We ran r2SCAN on an O atom (bonded to 3 Ga; 2.74 Å from the defect) at an O vacancy (charge +2; the missing O was bonded to 3 Ga; nearest metals Ga at 1.8 Å, Ga at 2.5 Å, Ga at 2.5 Å, Ga at 2.5 Å and Ga at 3.1 Å) in amorphous Ga2O3 (remark: such values missed their lab check; a learned potential made the glass; includes a lasting rearrangement of the glass) and found that its ¹⁷O NMR quadrupolar coupling parameter C_Q is 5.98 MHz and its asymmetry η_Q of the quadrupole coupling tensor is 0.42. When an O atom (bonded to 4 In; 3.45 Å from the defect) at an O vacancy (charge 0; the missing O was bonded to 3 In; nearest metals In at 1.6 Å, In at 2.2 Å, In at 2.6 Å, In at 2.8 Å and Ga at 3.0 Å) in amorphous In-Ga oxide (In:Ga = 3:1) is calculated with HSE06 on r2SCAN geometries (remark: such values missed their lab check; a learned potential made the glass), the ¹⁷O NMR quadrupolar coupling parameter C_Q is -1.45 MHz.